Computed values

| crystal | case | theory | remark | result |
|---|---|---|---|---|
| oxidation of the Si-Si bond in the silicon cluster model Si(SiH₃)(OH)₂-SiH₃ by H₂O₂ in aqueous solution | etchant 1 mol/L, concerted oxidation, no added explicit water molecules | ωB97M-V/C-PCM//B3LYP-D4 | this method missed its lab check; the change with temperature is unreliable; probably too high, as this functional overestimates saddles with a long O-O bond | log10(k_Eyring/s⁻¹) per bond at 80 °C with 1 mol/L etchant -8.4 |
| Si–Sb bond cleavage in Si(OH)₃–SbH₂ (cluster model of Sb-doped Si) by aqueous OH⁻ | with 3 extra explicit water molecules and 1 M etchant, via an associative route | ωB97M-V/C-PCM//B3LYP-D4 | this method missed its lab check; the change with temperature is unreliable | log10(k_Eyring/s⁻¹) per bond at 80 °C with 1 mol/L etchant 4.7 |
| hydrolytic cleavage of the aluminum–nitrogen bond of the AlN model compound Al(NH₂)₂(NH₃)-NHAl(NH₂)₂(NH₃) by H₃O⁺ in aqueous acid | 3 additional explicit water molecules, 1 M etchant, hydrolysis | LC-ωPBE-D3(BJ)/SMD//B3LYP-D4 | this method missed its lab check; the change with temperature is unreliable; the metal has fewer neighbors than in many solids, so may react far more easily than its film; the metal may hold too few waters; ωB97M-V's barriers on metals are below measured ones; forms with a further bridge, which can be much lower, were left out | log10(k_Eyring/s⁻¹) per bond at 80 °C with 1 mol/L etchant 4.4; log10(k_Eyring/s⁻¹) per bond at 160 °C with 1 mol/L etchant 6.0 |
| the aqueous cleavage of the Si-O bond of Si(CH2CH2CF3)(CH3)2-OSiH3 (a cluster model of a silylated oxide or low-k film) by HF | 3 further explicit waters, etchant at 1 mol/L, associative path | PBE0-D3(BJ)/SMD//B3LYP-D4 | this method missed its lab check; the change with temperature is unreliable | log10(k_Eyring/s⁻¹) per bond at 80 °C with 1 mol/L etchant -5.4 |
| the aqueous cleavage of the Si-Si bond of SiH2-Si on an edge of a ten-atom cage cut from silicon and capped with H, as on a (100) face (a cluster model of silicon) by OH⁻ with N(CH3)4⁺ | 3 further explicit waters, etchant at 1 mol/L, its parts already together, associative path | PBE0-D3(BJ)/SMD//B3LYP-D4 | this method missed its lab check; the change with temperature is unreliable | log10 of the reaction rate per bond in 1/s from the Eyring equation at 80 °C with the preassociated etchant complex at 1 M 4.6 |
| aqueous HF cleavage of the Si-O bond of Si(CH₃)₂-O in the ring cluster Si(CH₃)₂O(SiH₂O) (model of a low-k organosilicate dielectric) | with 3 extra explicit water molecules and 1 M etchant, via an associative route | r2SCAN-D4/SMD//B3LYP-D4 | this method missed its lab check; the change with temperature is unreliable; a structure keeps a stray imaginary mode | log10(k_Eyring/s⁻¹) per bond at 80 °C with 1 mol/L etchant 6.7 |
| aqueous-phase reaction between HF₂⁻ and SiH(OSiH₃)₂–OSiH₃ (hydrogen silsesquioxane cluster model) that breaks the Si–O bond | with 3 extra explicit water molecules and 1 M etchant, via an associative route | PBE0-D3(BJ)/SMD//B3LYP-D4 | this method missed its lab check; the change with temperature is unreliable | log10(k_Eyring/s⁻¹) per bond at 80 °C with 1 mol/L etchant 2.8 |
| W–O bond cleavage in WO₂(OH)-OWO₂OH (a cluster model of WO₃) by OH⁻ in aqueous solution | 3 additional explicit water molecules, 1 M etchant, hydrolysis | PBE0-D3(BJ)/SMD//B3LYP-D4 | this method missed its lab check; the change with temperature is unreliable; the vibrations don't confirm a saddle; the metal has fewer neighbors than in many solids, so may react far more easily than its film; the metal may hold too few waters; ωB97M-V's barriers on metals are below measured ones; forms with a further bridge, which can be much lower, were left out | log10(k_Eyring/s⁻¹) per bond at 80 °C with 1 mol/L etchant 6.8 |
| the aqueous oxidation of the Ge-Ge bond of GeH2(GeH3)-GeH3 (a cluster model of germanium) by HOCl | 3 further explicit waters, etchant at 1 mol/L, one-step oxidation | LC-ωPBE-D3(BJ)/SMD//B3LYP-D4 | this method missed its lab check; B3LYP-D4 and ωB97M-V disagree, so the saddle may be misplaced; only the oxidant's O transfer was searched, and its Cl transfer may be much faster; ωB97M-V's barriers for Ge and SiGe are far above those from measured etch rates | log10(k_Eyring/s⁻¹) per bond at 25 °C with 1 mol/L etchant -17.2 |
| the aqueous cleavage of the Si-P bond of SiF3-PH2 (a cluster model of phosphorus-doped silicon) by OH⁻ | 3 further explicit waters, etchant at 1 mol/L, associative path | r2SCAN-D4/SMD//B3LYP-D4 | this method missed its lab check; the change with temperature is unreliable | log10(k_Eyring/s⁻¹) per bond at 80 °C with 1 mol/L etchant 5.1 |
| Si-Si bond cleavage in SiF₃-SiH₂SiH₃ (a cluster model of silicon) by OH⁻ in aqueous solution | with 3 extra explicit water molecules and 1 M etchant, via an associative route | PBE0-D3(BJ)/SMD//B3LYP-D4 | this method missed its lab check; the change with temperature is unreliable | log10(k_Eyring/s⁻¹) per bond at 80 °C with 1 mol/L etchant 3.6 |
| aqueous Zr-O scission with HCl as the etching species (Zr(OH)F₂-OZr(OH)₃ cluster for ZrO₂) | 3 more waters included explicitly, 1 mol dm⁻³ etchant with its components already associated, metal first takes up the new ligand | r2SCAN-D4/SMD//B3LYP-D4 | this method missed its lab check; the change with temperature is unreliable; the metal has fewer neighbors than in many solids, so may react far more easily than its film; the metal may hold too few waters; ωB97M-V's barriers on metals are below measured ones; forms with a further bridge, which can be much lower, were left out | log10 of the reaction rate per bond in 1/s from the Eyring equation at 80 °C with the preassociated etchant complex at 1 M 5.7 |
| H₂O₂/HCl(aq) oxidation of the Si-H bond of SiH-H at the edge of an H-passivated 10-Si-atom cage cut from bulk silicon, mimicking (100) silicon | +3 explicit H2O, [preassociated etchant] = 1 M, one-step oxidation | ωB97M-V/C-PCM//B3LYP-D4 | this method missed its lab check; the change with temperature is unreliable; probably too high, as this functional overestimates saddles with a long O-O bond | log10 of the reaction rate per bond in 1/s from the Eyring equation at 80 °C with the preassociated etchant complex at 1 M -9.6 |
| HF₂⁻-induced rupture of the Ge–Ge bond in the model germanium cluster Ge(GeH₃)₂(OH)-GeH₃ in water with NH₄⁺ present | 3 extra explicit H2O, [preassociated etchant] = 1 M, direct route, no adduct | r2SCAN-D4/SMD//B3LYP-D4 | this method missed its lab check; the change with temperature is unreliable; ωB97M-V's barriers for Ge and SiGe are far above those from measured etch rates | log10 of the reaction rate per bond in 1/s from the Eyring equation at 80 °C with the preassociated etchant complex at 1 M -7.4 |
| aqueous H₂O₂/HF oxidation of the Si-H bond, with Si(OSiH₃)(SiH₃)₂-H as a cluster model of the native oxide of silicon | +3 explicit H2O, [preassociated etchant] = 1 M, stepwise oxidation | PBE0-D3(BJ)/SMD//B3LYP-D4 | this method missed its lab check; the change with temperature is unreliable | log10 of the reaction rate per bond in 1/s from the Eyring equation at 80 °C with the preassociated etchant complex at 1 M -1.9 |
| aqueous Al-P scission with HBr as the etching species (AlCl₂(H₂O)-PH₂ cluster for AlP) | 3 more waters included explicitly, 1 mol dm⁻³ etchant with its components already associated, metal first takes up the new ligand | PBE0-D3(BJ)/SMD//B3LYP-D4 | this method missed its lab check; the change with temperature is unreliable; the metal has fewer neighbors than in many solids, so may react far more easily than its film; the metal may hold too few waters; ωB97M-V's barriers on metals are below measured ones | log10 of the reaction rate per bond in 1/s from the Eyring equation at 80 °C with the preassociated etchant complex at 1 M 6.4 |
| aqueous Ta-O scission with HF as the etching species (TaO(OH)₂-OTaO(OH)₂ cluster for Ta₂O₅) | no additional explicit H2O molecules, 1 mol/L etchant, path in which the incoming group first binds to the metal | LC-ωPBE-D3(BJ)/SMD//B3LYP-D4 | this method missed its lab check; the change with temperature is unreliable; the metal has fewer neighbors than in many solids, so may react far more easily than its film; the metal may hold too few waters; ωB97M-V's barriers on metals are below measured ones; forms with a further bridge, which can be much lower, were left out | log10(k_Eyring/s⁻¹) per bond at 80 °C with 1 mol/L etchant 2.1 |
| F⁻ attack on GeH₃-OH with Ge–O bond breaking in aqueous medium | with 3 extra explicit water molecules and 1 M etchant, via an associative route | ωB97M-V/SMD//B3LYP-D4 | this method missed its lab check; the change with temperature is unreliable; rough, as its top isn't a saddle | log10(k_Eyring/s⁻¹) per bond at 80 °C with 1 mol/L etchant -1.2 |
| aqueous Si-O scission with H₃PO₄ as the etching species (SiF₃-OSiH₃ cluster for SiO₂) | with 4 extra explicit water molecules and 1 M etchant, via an associative route | r2SCAN-D4/SMD//B3LYP-D4 | this method missed its lab check; the change with temperature is unreliable | log10(k_Eyring/s⁻¹) per bond at 80 °C with 1 mol/L etchant 5.6; log10(k_Eyring/s⁻¹) per bond at 160 °C with 1 mol/L etchant 4.9 |
| Ga–P bond oxidation in GaCl₂(H₂O)-PH₂ (GaP cluster model) by aqueous H₂O₂ | 3 additional explicit water molecules, 1 M etchant, stepwise oxidation | ωB97M-V/C-PCM//B3LYP-D4 | this method missed its lab check; the change with temperature is unreliable; B3LYP-D4 and ωB97M-V disagree, so the saddle may be misplaced; probably too high, as this functional overestimates saddles with a long O-O bond; the metal has fewer neighbors than in many solids, so may react far more easily than its film; the metal may hold too few waters; ωB97M-V's barriers on metals are below measured ones | log10(k_Eyring/s⁻¹) per bond at 80 °C with 1 mol/L etchant -1.9 |
| oxidation of SiH₂(OH)-SiH₃ (a cluster analogue of silicon) at its Si-Si linkage by H₂O₂ plus HCl in aqueous media | +3 explicit H2O, [preassociated etchant] = 1 M, stepwise oxidation | ωB97M-V/C-PCM//B3LYP-D4 | this method missed its lab check; the change with temperature is unreliable | log10 of the reaction rate per bond in 1/s from the Eyring equation at 80 °C with the preassociated etchant complex at 1 M -2.0 |
| reaction of OH⁻ with Ge(OGeH₃)(GeH₃)₂-GeH₃ in water breaking the Ge-Ge bond (cluster model of Ge under native GeOx) | 3 additional explicit water molecules, 1 M etchant, direct pathway without adduct formation | LC-ωPBE-D3(BJ)/SMD//B3LYP-D4 | this method missed its lab check; the change with temperature is unreliable; ωB97M-V's barriers for Ge and SiGe are far above those from measured etch rates | log10(k_Eyring/s⁻¹) per bond at 80 °C with 1 mol/L etchant -2.7 |
| Si-Si bond cleavage in Si(SiH₃)(OH)₂-SiH₃ (a cluster model of silicon) by OH⁻ in aqueous solution | no added explicit waters, c(etchant) = 1 mol dm⁻³, via an associative pathway | PBE0-D3(BJ)/SMD//B3LYP-D4 | this method missed its lab check; the change with temperature is unreliable; with so few waters the barrier may be far off | log10(k_Eyring/s⁻¹) per bond at 80 °C with 1 mol/L etchant 4.0 |
| aqueous HCl etching of the Hf–O bond of Hf(OH)₃-OTi(OH)₃ (cluster model of doped/mixed HfO₂) | 3 more waters included explicitly, 1 mol dm⁻³ etchant with its components already associated, metal first takes up the new ligand | PBE0-D3(BJ)/SMD//B3LYP-D4 | this method missed its lab check; the change with temperature is unreliable; the metal has fewer neighbors than in many solids, so may react far more easily than its film; the metal may hold too few waters; ωB97M-V's barriers on metals are below measured ones; forms with a further bridge, which can be much lower, were left out | log10 of the reaction rate per bond in 1/s from the Eyring equation at 80 °C with the preassociated etchant complex at 1 M 1.6 |